Calculated properties

## Bi₄Rh₃ [#12]
r²SCAN+rVV10 results
formation energy: -0.18 eV/atom

## GaGePt₂Se₈ [#12]
r²SCAN+D4 results
density: 7.53 g/cm³
energy above competing phases: 58 meV/atom
states at Fermi level: 0.29 per eV per atom

## rock-salt MgSe [Fm-3m]
QSGW results
theoretical band gap: 4.04 eV
experimental value: MgSe (zincblende, F-43m): band gap 4.0 eV

## ordered Sn₀.₅Ge₀.₅Se₂ [#82]
r²SCAN+rVV10 results
magnetic moment: 0.00 μB/atom

## Ge2SiO6 [P42/mnm]
r²SCAN+rVV10 results
density: 5.69 g/cm³
cohesive energy: 5.58 eV/atom

## BeRuSiZr [#216]
DFT-PBEsol results
volume: 13.8 Å³/atom

## Cs2CuPdCl5 [P4/mmm], (101) surface
DFT (r2SCAN) results
surface energy: 0.13 J/m2

## B₂BiKO₆Sr [#11]
r²SCAN+rVV10 results
electron effective mass: 0.63 m_e

## Nb₄S₄Ti [#8]
DFT (r2SCAN) results
shear modulus: 74 GPa
Young's modulus: 187 GPa

## ordered ZnI₁.₅Br₀.₅ [#36], Cr-for-Zn substitution (Cr(Zn))
r²SCAN+rVV10, against HSE06's band edges results
remark: relaxed again to a b axis 11% shorter than its try's
defect's donor level, below the conduction-band bottom: 2.93 eV
defect's acceptor level, above the valence-band top: 2.29 eV
depth of Cr's deepest level: 1.15 eV

## Hf₃Si₂ [#127]
DFT (r2SCAN) results
volume: 17.9 Å³/atom

## CdInAsTe [Pmn21]
r²SCAN+rVV10 results
volume: 31.1 Å³/atom

## BaN₂Ti [#146]
hybrid DFT (HSE06) results
theoretical least direct gap: 1.80 eV

## α-tantalum oxide phosphate
DFT (r2SCAN) results
density: 5.85 g/cm³
energy above competing phases: 21 meV/atom
cohesive energy: 6.41 eV/atom

## Hf₂HgN₂Sc [#164]
DFT (r2SCAN) results
formation energy: -1.43 eV/atom

## Ca₂O₅Y₂ [#186]
r²SCAN+rVV10 results
density: 4.50 g/cm³
energy above competing phases: 117 meV/atom
cohesive energy: 6.56 eV/atom

## AcNbO₄ [#36]
r²SCAN+rVV10 results
formation energy: -3.46 eV/atom

## Cu₃O [#119], (001) surface plane, slab: large
DFT (r2SCAN) results
adsorption energy of H by r2SCAN: 0.05 eV
adsorption energy of O by r2SCAN: 2.12 eV
adsorption energy of H less that of O by r2SCAN: -2.07 eV

## B₂N₄Sr₃ [#221]
DFT (r2SCAN) results
volume: 16.5 Å³/atom

## LuBi3O6 [P-1]
r²SCAN+U results
shear modulus: 18 GPa
Young's modulus: 46 GPa

## B₂Pd₁₅ [#143]
DFT (r2SCAN) results
theoretical band gap: 0.00 eV

## Cl₃Ga₈H₃P₈ [#12]
hybrid DFT (HSE06) results
theoretical least direct gap: 2.50 eV
theoretical band gap with spin-orbit coupling: 2.34 eV

## MgF₂ (magnesium difluoride) [#62]
r²SCAN+rVV10 results
bulk modulus: 45 GPa
experimental value: MgF2 (P42/mnm): bulk modulus 101.9 GPa (adiabatic)

## In₆N₄Ni₁₃Pd₄Pt [#25]
DFT (r2SCAN) results
formation energy: -0.21 eV/atom